Relaxed structures from a DFT study of these cases:
- a 2-atom Mg cluster on Mo(110)
- a single Mg adatom on Mo(110)
- a 3-atom Mg cluster on Mo(110)
- a 4-atom Mg cluster on Mo(110)
- a 5-atom Mg cluster on Mo(110)
- a 6-atom Mg cluster on Mo(110)

They can include metastable forms and reference structures, such as a clean host or a free molecule. Learned potentials proposed many of the starting structures, and made any amorphous part.

A slab (MgMo96), relaxed in r2SCAN+rVV10 with the first 48 atoms held:
97
Lattice="10.8887 -7.6995 0 7.2591 10.266 0 0 0 25.2" pbc="T T F"
Mo 7.259 -5.133 2
Mo 9.981 -5.133 2
Mo 3.63 -2.566 2
Mo 6.352 -2.566 2
Mo 9.074 -2.566 2
Mo 11.796 -2.566 2
Mo 0 0 2
Mo 2.722 0 2
Mo 5.444 0 2
Mo 8.166 0 2
Mo 10.889 0 2
Mo 13.611 0 2
Mo 1.815 2.566 2
Mo 4.537 2.566 2
Mo 7.259 2.566 2
Mo 9.981 2.566 2
Mo 12.704 2.566 2
Mo 15.426 2.566 2
Mo 3.63 5.133 2
Mo 6.352 5.133 2
Mo 9.074 5.133 2
Mo 11.796 5.133 2
Mo 5.444 7.7 2
Mo 8.166 7.7 2
Mo 9.074 -6.416 4.223
Mo 5.444 -3.85 4.223
Mo 8.166 -3.85 4.223
Mo 10.889 -3.85 4.223
Mo 1.815 -1.283 4.223
Mo 4.537 -1.283 4.223
Mo 7.259 -1.283 4.223
Mo 9.981 -1.283 4.223
Mo 12.704 -1.283 4.223
Mo 0.907 1.283 4.223
Mo 3.63 1.283 4.223
Mo 6.352 1.283 4.223
Mo 9.074 1.283 4.223
Mo 11.796 1.283 4.223
Mo 14.518 1.283 4.223
Mo 2.722 3.85 4.223
Mo 5.444 3.85 4.223
Mo 8.166 3.85 4.223
Mo 10.889 3.85 4.223
Mo 13.611 3.85 4.223
Mo 4.537 6.416 4.223
Mo 7.259 6.416 4.223
Mo 9.981 6.416 4.223
Mo 6.352 8.983 4.223
Mo 9.977 -5.14 6.444
Mo 9.063 -2.566 6.449
Mo 11.795 -2.566 6.443
Mo 10.884 0.01 6.449
Mo 13.616 0.006 6.444
Mo 1.82 2.557 6.448
Mo 3.64 5.131 6.448
Mo 3.63 -2.566 6.456
Mo 6.352 -2.566 6.457
Mo 2.723 0.001 6.457
Mo 5.445 0.001 6.461
Mo 8.171 -0.004 6.463
Mo 4.532 2.57 6.462
Mo 7.258 2.565 6.461
Mo 9.981 2.565 6.457
Mo 12.701 2.571 6.456
Mo 15.425 2.566 6.456
Mo 6.351 5.132 6.457
Mo 9.074 5.133 6.456
Mo 11.795 5.134 6.457
Mo 14.513 5.134 6.456
Mo 5.449 7.699 6.457
Mo 8.168 7.699 6.457
Mo 7.262 10.261 6.457
Mo 9.074 -6.415 8.576
Mo 10.875 -3.873 8.568
Mo 5.445 -3.849 8.594
Mo 8.164 -3.838 8.599
Mo 13.603 -3.844 8.63
Mo 1.818 -1.281 8.595
Mo 4.539 -1.282 8.593
Mo 7.262 -1.28 8.602
Mo 9.984 -1.286 8.629
Mo 12.72 -1.263 8.568
Mo 0.917 1.282 8.601
Mo 3.632 1.289 8.601
Mo 6.353 1.282 8.597
Mo 9.072 1.28 8.602
Mo 11.784 1.281 8.599
Mo 14.516 1.283 8.576
Mo 5.44 3.845 8.601
Mo 8.166 3.848 8.593
Mo 10.887 3.848 8.594
Mo 13.61 3.85 8.594
Mo 4.541 6.408 8.601
Mo 7.258 6.412 8.595
Mo 9.981 6.416 8.589
Mo 6.352 8.982 8.592
Mg 11.8 -2.57 10.839

A slab (MgMo96), relaxed in RPBE with the first 48 atoms held:
97
Lattice="10.9981 -7.7769 0 7.3321 10.3691 0 0 0 25.4533" pbc="T T F"
Mo 7.332 -5.185 2.02
Mo 10.081 -5.185 2.02
Mo 3.667 -2.592 2.02
Mo 6.416 -2.592 2.02
Mo 9.165 -2.592 2.02
Mo 11.915 -2.592 2.02
Mo 0 0 2.02
Mo 2.749 0 2.02
Mo 5.499 0 2.02
Mo 8.248 0 2.02
Mo 10.998 0 2.02
Mo 13.748 0 2.02
Mo 1.833 2.592 2.02
Mo 4.583 2.592 2.02
Mo 7.332 2.592 2.02
Mo 10.081 2.592 2.02
Mo 12.832 2.592 2.02
Mo 15.581 2.592 2.02
Mo 3.667 5.185 2.02
Mo 6.416 5.185 2.02
Mo 9.165 5.185 2.02
Mo 11.915 5.185 2.02
Mo 5.499 7.777 2.02
Mo 8.248 7.777 2.02
Mo 9.165 -6.481 4.265
Mo 5.499 -3.889 4.265
Mo 8.248 -3.889 4.265
Mo 10.998 -3.889 4.265
Mo 1.833 -1.296 4.265
Mo 4.583 -1.296 4.265
Mo 7.332 -1.296 4.265
Mo 10.081 -1.296 4.265
Mo 12.832 -1.296 4.265
Mo 0.916 1.296 4.265
Mo 3.667 1.296 4.265
Mo 6.416 1.296 4.265
Mo 9.165 1.296 4.265
Mo 11.915 1.296 4.265
Mo 14.664 1.296 4.265
Mo 2.749 3.889 4.265
Mo 5.499 3.889 4.265
Mo 8.248 3.889 4.265
Mo 10.998 3.889 4.265
Mo 13.748 3.889 4.265
Mo 4.583 6.48 4.265
Mo 7.332 6.48 4.265
Mo 10.081 6.48 4.265
Mo 6.416 9.073 4.265
Mo 10.078 -5.19 6.507
Mo 3.666 -2.592 6.518
Mo 6.417 -2.592 6.518
Mo 9.154 -2.59 6.512
Mo 11.915 -2.592 6.508
Mo 2.749 0.002 6.519
Mo 5.5 0.001 6.521
Mo 8.255 -0.005 6.523
Mo 10.993 0.009 6.512
Mo 13.752 0.006 6.508
Mo 1.838 2.583 6.512
Mo 4.577 2.596 6.524
Mo 7.331 2.591 6.521
Mo 10.081 2.591 6.518
Mo 12.831 2.595 6.521
Mo 15.581 2.592 6.521
Mo 3.676 5.183 6.512
Mo 6.414 5.184 6.519
Mo 9.165 5.184 6.518
Mo 11.914 5.185 6.52
Mo 14.661 5.184 6.521
Mo 5.502 7.777 6.52
Mo 8.249 7.777 6.52
Mo 7.333 10.367 6.521
Mo 10.984 -3.909 8.647
Mo 12.845 -1.276 8.648
Mo 9.165 -6.48 8.655
Mo 5.501 -3.886 8.666
Mo 8.244 -3.878 8.674
Mo 13.74 -3.883 8.706
Mo 1.834 -1.293 8.666
Mo 4.584 -1.294 8.665
Mo 7.336 -1.292 8.674
Mo 10.089 -1.301 8.707
Mo 0.928 1.296 8.675
Mo 3.669 1.301 8.674
Mo 6.417 1.295 8.667
Mo 9.162 1.292 8.674
Mo 11.903 1.297 8.674
Mo 14.664 1.296 8.655
Mo 5.495 3.884 8.674
Mo 8.247 3.886 8.666
Mo 10.997 3.886 8.665
Mo 13.747 3.889 8.668
Mo 4.587 6.47 8.675
Mo 7.33 6.479 8.666
Mo 10.081 6.481 8.662
Mo 6.416 9.073 8.668
Mg 11.917 -2.595 10.958

A slab (MgMo96), relaxed in PBEsol with the first 48 atoms held:
97
Lattice="10.8412 -7.6659 0 7.2275 10.2212 0 0 0 25.0901" pbc="T T F"
Mo 7.227 -5.111 1.991
Mo 9.938 -5.111 1.991
Mo 3.614 -2.555 1.991
Mo 6.324 -2.555 1.991
Mo 9.034 -2.555 1.991
Mo 11.745 -2.555 1.991
Mo 0 0 1.991
Mo 2.71 0 1.991
Mo 5.42 0 1.991
Mo 8.13 0 1.991
Mo 10.841 0 1.991
Mo 13.552 0 1.991
Mo 1.807 2.555 1.991
Mo 4.517 2.555 1.991
Mo 7.227 2.555 1.991
Mo 9.937 2.555 1.991
Mo 12.649 2.555 1.991
Mo 15.359 2.555 1.991
Mo 3.614 5.111 1.991
Mo 6.324 5.111 1.991
Mo 9.035 5.111 1.991
Mo 11.745 5.111 1.991
Mo 5.42 7.666 1.991
Mo 8.13 7.666 1.991
Mo 9.034 -6.388 4.205
Mo 5.42 -3.833 4.205
Mo 8.13 -3.833 4.205
Mo 10.841 -3.833 4.205
Mo 1.807 -1.277 4.205
Mo 4.517 -1.277 4.205
Mo 7.227 -1.278 4.205
Mo 9.938 -1.278 4.205
Mo 12.649 -1.277 4.205
Mo 0.903 1.277 4.205
Mo 3.614 1.277 4.205
Mo 6.324 1.277 4.205
Mo 9.034 1.277 4.205
Mo 11.745 1.277 4.205
Mo 14.455 1.277 4.205
Mo 2.71 3.833 4.205
Mo 5.42 3.833 4.205
Mo 8.13 3.833 4.205
Mo 10.841 3.833 4.205
Mo 13.552 3.833 4.205
Mo 4.517 6.388 4.205
Mo 7.227 6.388 4.205
Mo 9.938 6.388 4.205
Mo 6.324 8.944 4.205
Mo 9.933 -5.118 6.412
Mo 3.614 -2.555 6.424
Mo 6.325 -2.555 6.425
Mo 9.023 -2.554 6.417
Mo 11.743 -2.555 6.411
Mo 2.711 0.001 6.425
Mo 5.421 0.001 6.429
Mo 8.136 -0.003 6.43
Mo 10.836 0.01 6.417
Mo 13.557 0.006 6.412
Mo 1.813 2.546 6.415
Mo 4.512 2.559 6.43
Mo 7.226 2.554 6.429
Mo 9.937 2.554 6.425
Mo 12.646 2.56 6.424
Mo 15.358 2.555 6.424
Mo 3.624 5.108 6.416
Mo 6.323 5.11 6.425
Mo 9.034 5.11 6.424
Mo 11.743 5.112 6.425
Mo 14.45 5.111 6.424
Mo 5.426 7.665 6.425
Mo 8.132 7.665 6.424
Mo 7.23 10.217 6.425
Mo 9.034 -6.387 8.531
Mo 10.827 -3.856 8.523
Mo 5.422 -3.832 8.549
Mo 4.519 -1.276 8.548
Mo 12.665 -1.257 8.524
Mo 14.453 1.277 8.531
Mo 8.13 3.831 8.548
Mo 10.84 3.831 8.549
Mo 13.551 3.833 8.549
Mo 9.937 6.388 8.544
Mo 6.325 8.943 8.547
Mo 8.129 -3.822 8.554
Mo 13.544 -3.828 8.585
Mo 1.81 -1.275 8.551
Mo 7.231 -1.274 8.558
Mo 9.941 -1.28 8.584
Mo 0.913 1.276 8.556
Mo 3.616 1.283 8.556
Mo 6.325 1.277 8.553
Mo 9.033 1.274 8.557
Mo 11.733 1.275 8.554
Mo 5.417 3.828 8.556
Mo 4.522 6.38 8.556
Mo 7.226 6.384 8.55
Mg 11.748 -2.559 10.785

A slab (Mg2Mo96), relaxed in r2SCAN+rVV10 with the first 48 atoms held:
98
Lattice="10.8887 -7.6995 0 7.2591 10.266 0 0 0 25.2" pbc="T T F"
Mo 7.259 -5.133 2
Mo 9.981 -5.133 2
Mo 3.63 -2.566 2
Mo 6.352 -2.566 2
Mo 9.074 -2.566 2
Mo 11.796 -2.566 2
Mo 0 0 2
Mo 2.722 0 2
Mo 5.444 0 2
Mo 8.166 0 2
Mo 10.889 0 2
Mo 13.611 0 2
Mo 1.815 2.566 2
Mo 4.537 2.566 2
Mo 7.259 2.566 2
Mo 9.981 2.566 2
Mo 12.704 2.566 2
Mo 15.426 2.566 2
Mo 3.63 5.133 2
Mo 6.352 5.133 2
Mo 9.074 5.133 2
Mo 11.796 5.133 2
Mo 5.444 7.7 2
Mo 8.166 7.7 2
Mo 9.074 -6.416 4.223
Mo 5.444 -3.85 4.223
Mo 8.166 -3.85 4.223
Mo 10.889 -3.85 4.223
Mo 1.815 -1.283 4.223
Mo 4.537 -1.283 4.223
Mo 7.259 -1.283 4.223
Mo 9.981 -1.283 4.223
Mo 12.704 -1.283 4.223
Mo 0.907 1.283 4.223
Mo 3.63 1.283 4.223
Mo 6.352 1.283 4.223
Mo 9.074 1.283 4.223
Mo 11.796 1.283 4.223
Mo 14.518 1.283 4.223
Mo 2.722 3.85 4.223
Mo 5.444 3.85 4.223
Mo 8.166 3.85 4.223
Mo 10.889 3.85 4.223
Mo 13.611 3.85 4.223
Mo 4.537 6.416 4.223
Mo 7.259 6.416 4.223
Mo 9.981 6.416 4.223
Mo 6.352 8.983 4.223
Mo 3.631 -2.566 6.443
Mo 6.361 -2.573 6.443
Mo 2.714 0.006 6.443
Mo 5.444 -0.002 6.443
Mo 7.261 2.57 6.44
Mo 9.072 5.13 6.44
Mo 7.257 -5.131 6.451
Mo 9.98 -5.133 6.457
Mo 9.071 -2.566 6.451
Mo 11.794 -2.568 6.455
Mo 0.002 0 6.453
Mo 8.175 -0.002 6.454
Mo 10.888 -0.001 6.451
Mo 13.611 0 6.453
Mo 1.815 2.565 6.453
Mo 4.533 2.573 6.454
Mo 9.984 2.564 6.453
Mo 12.704 2.567 6.451
Mo 15.427 2.568 6.455
Mo 3.629 5.132 6.454
Mo 6.348 5.135 6.453
Mo 11.801 5.126 6.454
Mo 5.445 7.7 6.454
Mo 8.159 7.701 6.454
Mo 9.072 -6.416 8.593
Mo 8.167 -3.85 8.593
Mo 10.888 -3.848 8.593
Mo 13.606 -3.848 8.592
Mo 4.538 -1.284 8.617
Mo 7.273 -1.283 8.614
Mo 9.985 -1.287 8.592
Mo 12.704 -1.282 8.587
Mo 0.907 1.284 8.594
Mo 3.625 1.298 8.61
Mo 6.376 1.317 8.565
Mo 9.078 1.273 8.602
Mo 11.796 1.283 8.588
Mo 14.517 1.283 8.587
Mo 17.238 1.287 8.592
Mo 8.167 3.849 8.568
Mo 10.9 3.85 8.602
Mo 13.615 3.848 8.592
Mo 5.435 3.85 8.603
Mo 4.536 6.417 8.59
Mo 7.256 6.425 8.603
Mo 9.958 6.382 8.565
Mo 12.708 6.403 8.614
Mo 9.059 8.983 8.61
Mg 5.471 0.05 10.849
Mg 10.85 7.658 10.849

A slab (Mg2Mo96), relaxed in r2SCAN+rVV10 with the first 48 atoms held:
98
Lattice="10.8887 -7.6995 0 7.2591 10.266 0 0 0 25.2" pbc="T T F"
Mo 7.259 -5.133 2
Mo 9.981 -5.133 2
Mo 3.63 -2.566 2
Mo 6.352 -2.566 2
Mo 9.074 -2.566 2
Mo 11.796 -2.566 2
Mo 0 0 2
Mo 2.722 0 2
Mo 5.444 0 2
Mo 8.166 0 2
Mo 10.889 0 2
Mo 13.611 0 2
Mo 1.815 2.566 2
Mo 4.537 2.566 2
Mo 7.259 2.566 2
Mo 9.981 2.566 2
Mo 12.704 2.566 2
Mo 15.426 2.566 2
Mo 3.63 5.133 2
Mo 6.352 5.133 2
Mo 9.074 5.133 2
Mo 11.796 5.133 2
Mo 5.444 7.7 2
Mo 8.166 7.7 2
Mo 9.074 -6.416 4.223
Mo 5.444 -3.85 4.223
Mo 8.166 -3.85 4.223
Mo 10.889 -3.85 4.223
Mo 1.815 -1.283 4.223
Mo 4.537 -1.283 4.223
Mo 7.259 -1.283 4.223
Mo 9.981 -1.283 4.223
Mo 12.704 -1.283 4.223
Mo 0.907 1.283 4.223
Mo 3.63 1.283 4.223
Mo 6.352 1.283 4.223
Mo 9.074 1.283 4.223
Mo 11.796 1.283 4.223
Mo 14.518 1.283 4.223
Mo 2.722 3.85 4.223
Mo 5.444 3.85 4.223
Mo 8.166 3.85 4.223
Mo 10.889 3.85 4.223
Mo 13.611 3.85 4.223
Mo 4.537 6.416 4.223
Mo 7.259 6.416 4.223
Mo 9.981 6.416 4.223
Mo 6.352 8.983 4.223
Mo 7.269 -5.14 6.442
Mo 3.619 -2.56 6.441
Mo 6.35 -2.568 6.443
Mo 8.169 0.003 6.441
Mo 9.979 2.563 6.441
Mo 11.797 5.135 6.444
Mo 9.979 -5.133 6.452
Mo 9.082 -2.569 6.453
Mo 11.796 -2.567 6.453
Mo 0 0 6.459
Mo 2.723 -0.002 6.452
Mo 5.44 0.007 6.454
Mo 10.892 -0.003 6.454
Mo 13.611 0.001 6.453
Mo 1.814 2.565 6.455
Mo 4.536 2.566 6.453
Mo 7.256 2.569 6.454
Mo 12.708 2.56 6.454
Mo 15.424 2.568 6.453
Mo 3.63 5.133 6.453
Mo 6.352 5.134 6.453
Mo 9.066 5.135 6.454
Mo 5.445 7.701 6.456
Mo 8.168 7.699 6.453
Mo 9.072 -6.415 8.595
Mo 5.444 -3.85 8.608
Mo 8.185 -3.852 8.61
Mo 10.892 -3.854 8.593
Mo 1.816 -1.284 8.595
Mo 4.528 -1.267 8.609
Mo 9.984 -1.292 8.604
Mo 12.705 -1.284 8.591
Mo 7.284 -1.249 8.563
Mo 0.908 1.284 8.592
Mo 3.624 1.285 8.594
Mo 6.342 1.283 8.604
Mo 9.074 1.283 8.569
Mo 11.805 1.284 8.604
Mo 14.523 1.282 8.594
Mo 10.864 3.816 8.565
Mo 13.619 3.834 8.611
Mo 2.723 3.852 8.587
Mo 5.443 3.851 8.591
Mo 8.164 3.858 8.604
Mo 4.536 6.415 8.587
Mo 7.256 6.42 8.594
Mo 9.964 6.419 8.611
Mo 6.351 8.982 8.592
Mg 6.378 -2.527 10.842
Mg 11.771 5.096 10.845

A slab (Mg2Mo96), relaxed in RPBE with the first 48 atoms held:
98
Lattice="10.9981 -7.7769 0 7.3321 10.3691 0 0 0 25.4533" pbc="T T F"
Mo 7.332 -5.185 2.02
Mo 10.081 -5.185 2.02
Mo 3.667 -2.592 2.02
Mo 6.416 -2.592 2.02
Mo 9.165 -2.592 2.02
Mo 11.915 -2.592 2.02
Mo 0 0 2.02
Mo 2.749 0 2.02
Mo 5.499 0 2.02
Mo 8.248 0 2.02
Mo 10.998 0 2.02
Mo 13.748 0 2.02
Mo 1.833 2.592 2.02
Mo 4.583 2.592 2.02
Mo 7.332 2.592 2.02
Mo 10.081 2.592 2.02
Mo 12.832 2.592 2.02
Mo 15.581 2.592 2.02
Mo 3.667 5.185 2.02
Mo 6.416 5.185 2.02
Mo 9.165 5.185 2.02
Mo 11.915 5.185 2.02
Mo 5.499 7.777 2.02
Mo 8.248 7.777 2.02
Mo 9.165 -6.481 4.265
Mo 5.499 -3.889 4.265
Mo 8.248 -3.889 4.265
Mo 10.998 -3.889 4.265
Mo 1.833 -1.296 4.265
Mo 4.583 -1.296 4.265
Mo 7.332 -1.296 4.265
Mo 10.081 -1.296 4.265
Mo 12.832 -1.296 4.265
Mo 0.916 1.296 4.265
Mo 3.667 1.296 4.265
Mo 6.416 1.296 4.265
Mo 9.165 1.296 4.265
Mo 11.915 1.296 4.265
Mo 14.664 1.296 4.265
Mo 2.749 3.889 4.265
Mo 5.499 3.889 4.265
Mo 8.248 3.889 4.265
Mo 10.998 3.889 4.265
Mo 13.748 3.889 4.265
Mo 4.583 6.48 4.265
Mo 7.332 6.48 4.265
Mo 10.081 6.48 4.265
Mo 6.416 9.073 4.265
Mo 7.33 -5.182 6.519
Mo 10.082 -5.185 6.523
Mo 3.667 -2.591 6.507
Mo 6.425 -2.599 6.508
Mo 9.162 -2.592 6.519
Mo 11.913 -2.595 6.521
Mo 0.002 -0.001 6.52
Mo 2.74 0.007 6.507
Mo 5.499 -0.001 6.507
Mo 8.256 -0.002 6.52
Mo 10.998 -0.001 6.518
Mo 13.748 0 6.518
Mo 1.834 2.59 6.52
Mo 4.579 2.598 6.519
Mo 7.335 2.596 6.507
Mo 10.085 2.59 6.518
Mo 12.832 2.593 6.518
Mo 15.582 2.595 6.521
Mo 3.666 5.184 6.519
Mo 6.413 5.187 6.518
Mo 9.163 5.181 6.507
Mo 11.919 5.178 6.52
Mo 5.5 7.777 6.519
Mo 8.241 7.779 6.519
Mo 8.249 3.888 8.646
Mo 9.165 -6.48 8.67
Mo 8.247 -3.887 8.673
Mo 10.997 -3.888 8.67
Mo 13.744 -3.887 8.672
Mo 4.583 -1.297 8.69
Mo 7.346 -1.294 8.691
Mo 10.085 -1.3 8.671
Mo 12.831 -1.296 8.665
Mo 0.918 1.295 8.674
Mo 3.663 1.31 8.69
Mo 6.437 1.326 8.65
Mo 9.169 1.287 8.679
Mo 11.915 1.296 8.667
Mo 14.664 1.296 8.665
Mo 17.412 1.3 8.672
Mo 5.49 3.889 8.679
Mo 11.008 3.888 8.679
Mo 13.752 3.887 8.671
Mo 4.582 6.481 8.668
Mo 7.329 6.489 8.679
Mo 10.061 6.45 8.65
Mo 12.834 6.467 8.691
Mo 9.151 9.071 8.689
Mg 5.52 0.04 10.972
Mg 10.966 7.745 10.972

A slab (Mg2Mo96), relaxed in PBEsol with the first 48 atoms held:
98
Lattice="10.8412 -7.6659 0 7.2275 10.2212 0 0 0 25.0901" pbc="T T F"
Mo 7.227 -5.111 1.991
Mo 9.938 -5.111 1.991
Mo 3.614 -2.555 1.991
Mo 6.324 -2.555 1.991
Mo 9.034 -2.555 1.991
Mo 11.745 -2.555 1.991
Mo 0 0 1.991
Mo 2.71 0 1.991
Mo 5.42 0 1.991
Mo 8.13 0 1.991
Mo 10.841 0 1.991
Mo 13.552 0 1.991
Mo 1.807 2.555 1.991
Mo 4.517 2.555 1.991
Mo 7.227 2.555 1.991
Mo 9.937 2.555 1.991
Mo 12.649 2.555 1.991
Mo 15.359 2.555 1.991
Mo 3.614 5.111 1.991
Mo 6.324 5.111 1.991
Mo 9.035 5.111 1.991
Mo 11.745 5.111 1.991
Mo 5.42 7.666 1.991
Mo 8.13 7.666 1.991
Mo 9.034 -6.388 4.205
Mo 5.42 -3.833 4.205
Mo 8.13 -3.833 4.205
Mo 10.841 -3.833 4.205
Mo 1.807 -1.277 4.205
Mo 4.517 -1.277 4.205
Mo 7.227 -1.278 4.205
Mo 9.938 -1.278 4.205
Mo 12.649 -1.277 4.205
Mo 0.903 1.277 4.205
Mo 3.614 1.277 4.205
Mo 6.324 1.277 4.205
Mo 9.034 1.277 4.205
Mo 11.745 1.277 4.205
Mo 14.455 1.277 4.205
Mo 2.71 3.833 4.205
Mo 5.42 3.833 4.205
Mo 8.13 3.833 4.205
Mo 10.841 3.833 4.205
Mo 13.552 3.833 4.205
Mo 4.517 6.388 4.205
Mo 7.227 6.388 4.205
Mo 9.938 6.388 4.205
Mo 6.324 8.944 4.205
Mo 7.226 -5.108 6.423
Mo 9.938 -5.111 6.426
Mo 3.615 -2.554 6.409
Mo 6.333 -2.562 6.412
Mo 9.032 -2.555 6.423
Mo 11.742 -2.558 6.424
Mo 0.003 -0.001 6.422
Mo 2.701 0.007 6.412
Mo 5.419 -0.002 6.41
Mo 8.138 -0.002 6.422
Mo 10.841 -0.001 6.421
Mo 13.551 0 6.421
Mo 1.809 2.553 6.422
Mo 4.512 2.561 6.422
Mo 7.23 2.559 6.408
Mo 9.941 2.553 6.421
Mo 12.649 2.556 6.421
Mo 15.361 2.559 6.424
Mo 3.613 5.11 6.42
Mo 6.321 5.113 6.422
Mo 9.032 5.107 6.408
Mo 11.749 5.105 6.422
Mo 5.421 7.667 6.42
Mo 8.124 7.668 6.422
Mo 9.034 -6.387 8.547
Mo 10.841 -3.833 8.546
Mo 13.548 -3.831 8.548
Mo 9.941 -1.28 8.549
Mo 12.648 -1.277 8.541
Mo 6.346 1.309 8.521
Mo 11.745 1.278 8.545
Mo 14.454 1.277 8.541
Mo 17.162 1.28 8.548
Mo 8.13 3.833 8.523
Mo 13.555 3.832 8.549
Mo 4.518 6.388 8.543
Mo 9.916 6.357 8.521
Mo 8.129 -3.832 8.552
Mo 4.518 -1.278 8.564
Mo 7.242 -1.276 8.566
Mo 0.905 1.277 8.55
Mo 3.61 1.292 8.567
Mo 9.04 1.269 8.556
Mo 5.41 3.835 8.555
Mo 10.851 3.831 8.556
Mo 7.223 6.397 8.555
Mo 12.651 6.374 8.566
Mo 9.02 8.942 8.567
Mg 5.453 0.044 10.801
Mg 10.81 7.622 10.801

A slab (Mg3Mo96), relaxed in r2SCAN+rVV10 with the first 48 atoms held:
99
Lattice="10.8887 -7.6995 0 7.2591 10.266 0 0 0 25.2" pbc="T T F"
Mo 7.259 -5.133 2
Mo 9.981 -5.133 2
Mo 3.63 -2.566 2
Mo 6.352 -2.566 2
Mo 9.074 -2.566 2
Mo 11.796 -2.566 2
Mo 0 0 2
Mo 2.722 0 2
Mo 5.444 0 2
Mo 8.166 0 2
Mo 10.889 0 2
Mo 13.611 0 2
Mo 1.815 2.566 2
Mo 4.537 2.566 2
Mo 7.259 2.566 2
Mo 9.981 2.566 2
Mo 12.704 2.566 2
Mo 15.426 2.566 2
Mo 3.63 5.133 2
Mo 6.352 5.133 2
Mo 9.074 5.133 2
Mo 11.796 5.133 2
Mo 5.444 7.7 2
Mo 8.166 7.7 2
Mo 9.074 -6.416 4.223
Mo 5.444 -3.85 4.223
Mo 8.166 -3.85 4.223
Mo 10.889 -3.85 4.223
Mo 1.815 -1.283 4.223
Mo 4.537 -1.283 4.223
Mo 7.259 -1.283 4.223
Mo 9.981 -1.283 4.223
Mo 12.704 -1.283 4.223
Mo 0.907 1.283 4.223
Mo 3.63 1.283 4.223
Mo 6.352 1.283 4.223
Mo 9.074 1.283 4.223
Mo 11.796 1.283 4.223
Mo 14.518 1.283 4.223
Mo 2.722 3.85 4.223
Mo 5.444 3.85 4.223
Mo 8.166 3.85 4.223
Mo 10.889 3.85 4.223
Mo 13.611 3.85 4.223
Mo 4.537 6.416 4.223
Mo 7.259 6.416 4.223
Mo 9.981 6.416 4.223
Mo 6.352 8.983 4.223
Mo 12.702 -5.132 6.447
Mo 3.631 -2.564 6.442
Mo 6.359 -2.57 6.449
Mo 9.076 -2.568 6.447
Mo 2.717 0.006 6.449
Mo 5.444 0 6.444
Mo 8.172 -0.006 6.45
Mo 4.529 2.57 6.45
Mo 7.257 2.564 6.442
Mo 9.074 5.133 6.43
Mo 7.259 -5.132 6.452
Mo 9.982 -5.132 6.458
Mo 11.796 -2.567 6.458
Mo 0.001 0 6.452
Mo 10.887 0 6.452
Mo 13.609 -0.002 6.456
Mo 9.99 2.562 6.453
Mo 12.704 2.566 6.451
Mo 15.427 2.568 6.456
Mo 3.63 5.132 6.452
Mo 6.344 5.14 6.453
Mo 11.803 5.126 6.453
Mo 5.444 7.7 6.451
Mo 8.158 7.704 6.453
Mo 11.792 -6.416 8.592
Mo 8.168 -3.853 8.592
Mo 10.889 -3.85 8.596
Mo 13.61 -3.846 8.592
Mo 4.529 -1.294 8.62
Mo 7.286 -1.302 8.594
Mo 9.985 -1.283 8.592
Mo 12.706 -1.28 8.593
Mo 15.421 -1.278 8.594
Mo 3.603 1.302 8.594
Mo 6.36 1.295 8.622
Mo 9.087 1.281 8.615
Mo 11.803 1.28 8.594
Mo 14.518 1.283 8.591
Mo 17.234 1.286 8.594
Mo 10.899 3.843 8.614
Mo 13.615 3.845 8.594
Mo 16.33 3.846 8.593
Mo 5.438 3.862 8.615
Mo 8.195 3.89 8.558
Mo 7.249 6.424 8.614
Mo 9.952 6.376 8.557
Mo 12.711 6.403 8.614
Mo 9.059 8.986 8.614
Mg 7.296 2.62 10.841
Mg 10.852 7.647 10.838
Mg 5.446 -0.002 10.883
